Calculated properties

Q: What does vdW-DF3-opt2 give for CuGeAsTe [R3m, #160]?
A: The average DOS within approximately ±0.2 eV of the Fermi level is 0.305 states/eV per atom and the ⟨vF⟩ is 4.489 10⁵ m/s.

Task: estimate the PBEsol result for ordered LiTa0.5Nb0.5O2 [P-6m2, #187] ((1,1) superlattice).
Answer: enthalpy of formation -2.51 eV/atom

Q: What does SOGGA11 give for Ge2SiC [P-4m2, #115] (at a pressure of 6 GPa)?
A: The average DOS within approximately ±0.2 eV of the Fermi level is 0.096 states/eV per atom.

Q: What does GAM give for ordered Hg0.75Zn0.25Te [Pm, #6]?
A: The lowest zone-centre optic mode frequency (negative when imaginary) is 16.99 cm⁻¹.